DFT results

* amorphous SiO2 of ordinary density, built by bond switching, one NH3 molecule: r²SCAN on r²SCAN+rVV10 geometries (remark: not checked against measurements; the glass is a bond-switching model; in some cells a lower path may be missing) activation energy for permeation, from the gas phase to the top of the easiest path through the glass (median of 5 cells) 0.62 eV, median migration energy E_m of 5 model cells (deepest site to the peak of the lowest-barrier path across the glass) 1.10 eV